[r2SCAN molecular dynamics] H-terminated Si(110) (initially one H per surface Si) with 0.8 H atoms per nm² replaced by F, recoil ejection of F from the surface, outermost F coordinated to 1 Si of the surface, one run after a 7.016 eV kick straight out along the normal, lateral cell area 1.25 nm², 0 K: backward pull on the F atom 6.61 fs into the trajectory = 3.54 eV/Å, backward pull on the F atom 14.26 fs into the trajectory = 2.96 eV/Å, backward pull on the F atom 23.14 fs into the trajectory = 2.29 eV/Å, backward pull on the F atom 33.64 fs into the trajectory = 1.35 eV/Å, backward pull on the F atom 45.64 fs into the trajectory = 0.76 eV/Å, backward pull on the F atom 60.64 fs into the trajectory = 0.43 eV/Å
[r2SCAN molecular dynamics] reconstructed a-Al2O3 surface with F, recoil ejection of F from the surface, individual trajectory of fluorine recoiling perpendicularly outward from 1.58 Å below the slab's highest atom, initial kinetic energy 9.44 eV, 2 F–Al bonds to the surface, 0 K, 1.11 nm² cell (remark: a learned potential made the glass): backward pull on the F atom 5.63 fs into the trajectory = 3.68 eV/Å, backward pull on the F atom 11.9 fs into the trajectory = 3.73 eV/Å, backward pull on the F atom 17.93 fs into the trajectory = 3.09 eV/Å, backward pull on the F atom 26.36 fs into the trajectory = 2.20 eV/Å, backward pull on the F atom 36.29 fs into the trajectory = 1.36 eV/Å, backward pull on the F atom 47.66 fs into the trajectory = 0.82 eV/Å